Simulation summary

ZnInGa2 (P21/m) / r2SCAN / absorption cross section per unit volume of a small sphere in water from 400 to 700 nm 4.0 μm²/μm³ / absorption cross section per unit volume of a small sphere in water from 700 to 1350 nm 1.3 μm²/μm³
Ge2Li4N6Yb3 (C2/m) / r2SCAN / absorption cross section per unit volume of a small sphere in water from 400 to 700 nm 6.9 μm²/μm³ / absorption cross section per unit volume of a small sphere in water from 700 to 1350 nm 7.6 μm²/μm³